DFT results

PBEsol run on tetragonal AgIn₆NiPd₄ (I4/mmm) finished: calculated band gap = 0.00 eV
ωB97X run on orthorhombic sulfuryl chloride (Fdd2) finished: calculated band gap = 11.19 eV
r2SCAN run on tetragonal Hf₂PbV (P4/mmm) finished: calculated band gap = 0.00 eV
PBEsol run on orthorhombic Al₂Cu₂InSc₂Sn (Cmmm), +1.5% (100) biaxial strain finished: calculated band gap = 0.00 eV
HSE12 run on tetragonal MoPt₃Si₂ (P4/mmm) finished: calculated band gap = 0.00 eV
HSEsol run on Ta2Nb2CN3 (Cm) finished: calculated band gap = 0.00 eV
rMS-RPBEl run on YAlC (Cmcm) finished: calculated band gap = 0.00 eV
HSEsol run on tetragonal Sb₄Sc₅Se (I4/m), fixed Sc₅Sb₄Te cell finished: calculated band gap = 0.00 eV
PBEsol+DMFT run on Ca3TiN3 (Cmcm) finished: calculated band gap = 0.00 eV
LDA run on delafossite copper indium oxide (R3̄m), uniaxially strained by -1% along [11̄00] finished: calculated band gap = 0.44 eV
revPBE0 run on C7H10O5 (P1) finished: calculated band gap = 7.47 eV
HSE06 run on hexagonal GeSi (P6̄m2), (101̄0) plane strained biaxially by +1.5%, remaining dimensions unchanged finished: calculated band gap = 1.01 eV; vs observed: Si0.5Ge0.5 (alloy, amorphous): optical gap = 1.43 eV (film, hydrogenated a-Si,Ge:H, about 50 at.% Ge, magnetron sputtered, Tauc plot)